First-principles data

- amorphous 2:1:2 indium-gallium-zinc oxide, O atom (bonded to 2 In, 1 Ga and 1 Zn; 3.35 Å from the defect) at an O vacancy with one H 3.5 Å away (charge -1; as H on metal; the missing O was bonded to 2 In and 1 Zn; the metals nearest to the vacant site are In at 1.6 Å, Zn at 1.7 Å, Zn at 1.8 Å, In at 3.6 Å and Zn at 4.0 Å): r2SCAN meta-GGA (remark: such values missed their lab check; a learned potential made the glass; metals trap two of the electrons, and in HSE06 such forms are almost never as stable as charge +1) nuclear quadrupole coupling constant C_Q of ¹⁷O 2.32 MHz, ηQ 0.71